Simulation summary

The reaction O-Hf(MeCp)2(OMe)* + H2O + H2O → O-Hf(MeCp)2(OH)* + MeOH + H2O (co-reactant's ligand exchange; following O-H* + Hf(MeCp)2Me(OMe) → O-Hf(MeCp)2(OMe)* + CH4; the grafted Hf is bonded to one O of the surface) on hydroxylated (101) surface of α-cristobalite SiO2, 4.9 OH nm⁻², all single silanols (1.63 nm² simulation cell) was studied in r2SCAN+rVV10, where its lower bound on the transition state's imaginary frequency equals 159 cm-1.
Within r2SCAN+rVV10, the etch step (*Si)3Si• + BCl3(g) → (*Si)3SiCl + BCl2(g) (the dangling bond taking Cl from BCl3) on Si(111), with one H on each top Si atom (1.15 nm² cell) (remark: so low a frequency is only rough) is found to have a lower bound on the transition state's imaginary frequency of 198 cm-1.
Within r2SCAN+rVV10, the etch step (*N)2(*NH)Si(NH2) + H2O(g) → (*N)(*NH)Si(NH2)(OH) + *NH (H2O breaking the Si-N back bond (to *N)) on amorphous Si3N4 slab bearing 4.3 NH2 and 4.3 NH per square nanometer of surface (at the silicon atom originally bound to nitrogen at 1.71, 1.71, 1.81 and 1.85 Å, with the 1.85 Å bond being cleaved, 1.16 nm² slab model) (remark: one patch of a glass that a learned potential made; one site of one small amorphous model; the surface is metastable, as it has a lower form; so low a frequency is only rough) is found to have a lower bound on the transition state's imaginary frequency of 135 cm-1.